First-principles data

formula  space group  system  method  remark  result
Zn2In3  P4/mbm  -  GGA-PBEsol  -  minimum optical phonon frequency ω_min at the Γ point (imaginary modes negative) 42.05 cm⁻¹
Mg-Y-Zn compound Mg8YZn4  C2/m, No. 12  point defect Vac_{Y} (q = 0), 52-site supercell  r²SCAN  -  density of states within about 0.4 eV of the Fermi energy 0.341 states/eV per atom
ZrGeO4  I41/amd  -  SevenNet-l3i5+D3(BJ) (machine-learned potential)  -  C44 76.78 GPa; ν_VRH 0.323; aggregate compressional wave velocity VP 7.642 km s⁻¹; vt (polycrystal) 3.911 km s⁻¹; θD from elastic constants 569.6 K
La-Ag-Zn compound LaAg2Zn2  I4/mmm, No. 139  -  HSE  -  density of states within about 0.2 eV of the Fermi energy 0.594 states/eV per atom
MgLaPdSi2 (magnesium lanthanum palladium silicide)  I-4m2, No. 119  point defect Mg_{Pd} (q = 0), 25-site supercell  r²SCAN  -  density of states within about 0.4 eV of the Fermi energy 0.258 states/eV per atom
InS (indium monosulfide)  R-3m, No. 166  two-dimensional (2D) nanosheet, 2-layer slab  OFR2  -  ionisation energy 6.02 eV
HfSnS2Te2  P-3m1, No. 164  point defect Sn_{Hf} (q = 0), 24-site supercell  r2SCAN+D3(BJ)  -  density of states within about 0.4 eV of the Fermi energy 0.217 states/eV per atom
Rb2NbF6 (rubidium niobium fluoride)  P-3m1, No. 164  point defect O_{F}, x_O = 8.33%  r²SCAN  -  a 6.065 angstrom; length of lattice vector c 4.739 angstrom; mean nearest-neighbor distance dNN of the dopant site 1.755 angstrom; relative change in volume per atom 0.764 %
Ir-Cu-Al compound IrCu2Al4  Cmmm, No. 65  point defect Ag_{Cu}, x_Ag = 25%  r2SCAN+SOC  -  density of states within about 0.4 eV of the Fermi energy 0.215 states/eV per atom
MnRuIrGe (manganese ruthenium iridium germanide)  F-43m, No. 216  -  r²SCAN  -  net spin moment 1.01 Bohr magnetons per atom
Au8Ga2Sb  C2/m  (110) surface, 7.5 Å film  HSE  -  calculated band gap 0.00 eV
PdNiSn4  P21/c  (010) surface, 10.4 Å film  HSE  -  calculated band gap 0.00 eV
Ti-Bi compound Ti2Bi  I4/mmm, No. 139  (100)-oriented surface, 4.1 Å thin film  LDA  doubtful: the cells may differ in a second way, such as a distortion that only some of them made, so their differences needn't come from the stated change  work function φ 4.05 eV
Au-Cu-In compound Au12CuIn3  Amm2, No. 38  -  HISS  -  density of states within about 0.4 eV of the Fermi energy 0.238 states/eV per atom
Ti4PdS8 (titanium palladium sulfide)  F-43m, No. 216  point defect Vac_{Pd} (q = 0), 52-site supercell  rev-vdW-DF2  -  calculated highest occupied to lowest unoccupied eigenvalue gap 0.000 eV
LaAlGeO5  C2/c, No. 15  point defect Vac_{O} (q = 0) (next to 1 Ge), 48-site supercell  HSE  -  calculated largest eigenvalue gap in the neighborhood of the Fermi level 4.727 eV; calculated highest occupied to lowest unoccupied eigenvalue gap 4.727 eV
ZrTiO4  C2/m  -  GGA-PBEsol  -  average volume per atom 12.9 Å³/atom
KZrSe2F  P2_1/m, No. 11  (010)-oriented surface, 5.7 Å thin film  HISS  -  calculated band gap 1.77 eV
VFeIrPt  Pmmm  Os substituting for Fe, 1 in 8  r²SCAN  doubtful  ΔE_sub 0.63 eV
MgCu2V2O8 (magnesium copper vanadium oxide)  C2/m, No. 12  point defect Hf_{V}, sublattice concentration 1/4  BEEF-vdW  not the ground state  density of states within about 0.4 eV of the Fermi energy 0.171 states/eV per atom; spin polarization ratio near the Fermi energy 59.33 %; total spin magnetic moment of the cell 2.999 μB; largest local spin magnetic moment μ_spin 0.506 μB
Cu3AgGe2S6  P1  -  BEEF-vdW  doubtful: it includes the strain energy of another functional's geometry  formation energy per atom -0.32 eV per atom
B20 nickel monosilicide  P2_13, No. 198  point defect Zn_{Si}, sublattice concentration 1/16  LDA  doubtful: the average over energy may be far from the value at the Fermi level itself, and can even change the other way  density of states within about 0.4 eV of the Fermi energy 0.334 states/eV per atom
FeSN  Pmn2_1, No. 31  -  MS1  -  net spin moment 0.28 Bohr magnetons per atom
TaWMo2N4  C2  neutral W-on-Mo antisite (site 2 of 2), 24-atom cell  r²SCAN  -  density of states within about 0.4 eV of the Fermi energy 0.493 states/eV per atom
Y-Au-Al compound YAu8Al4  P-1, No. 2  point defect Y_{Au} (q = 0) (next to 4 Al, 5 Au and 1 Y), pure-element reservoirs, 26-atom supercell  GGA-PBEsol  -  E_form -1.46 eV
pyrochlore bismuth platinate  -  point defect As_{Bi}, sublattice concentration 1/8  WC  doubtful: it includes the strain energy of another functional's geometry  ΔE_sub 1.59 eV
Au-Ag-Cu-In compound AuAgCuIn  P3m1, No. 156  point defect Vac_{Ag} (q = 0), 36-site supercell  r²SCAN  -  density of states within about 0.4 eV of the Fermi energy 0.281 states/eV per atom
InGaAsSb  P1, No. 1  point defect As_{In} (q = 0) (site 2 of 2), pure-element reservoirs, 32-atom supercell  GAM  doubtful: it includes the strain energy of another functional's geometry  E_form 0.81 eV
Hf-Cu-Zn compound Hf6CuZn5  Immm, No. 71  (001)-oriented surface, 6.9 Å thin film  r²SCAN  -  surface energy per unit area 1.89 J m-2
VNbO4 (vanadium niobium oxide)  I4_1/a, No. 88  (001)-oriented surface, 7.6 Å thin film  BEEF-vdW  -  largest local spin magnetic moment μ_spin 1.770 μB
AlGaSeSTe  Cc  -  r²SCAN  doubtful: two programs disagree under PBEsol  strong-absorption onset (α = 10 μm⁻¹) 2.995 eV
Y4SiAs2Se  I-4m2, No. 119  (100)-oriented surface, 8.6 Å thin film  r2SCAN+D3(BJ)  doubtful: it includes the strain energy of another functional's geometry  surface energy per unit area 0.92 J m-2